{"compound": "La4O4Se2S", "space_group": "Amm2, No. 38", "method": "r2SCAN", "highest linear electro-optical (Pockels) coefficient [pm/V]": 10.3, "(n³r)_max [pm/V]": 253, "largest electro-optic n³r normalised to the permittivity along the field [pm/V]": 18.7}
{"compound": "wurtz-stannite Ag2CdGeS4", "method": "r2SCAN", "highest linear electro-optical (Pockels) coefficient [pm/V]": 4.29, "(n³r)_max [pm/V]": 71.0, "largest electro-optic n³r normalised to the permittivity along the field [pm/V]": 7.49}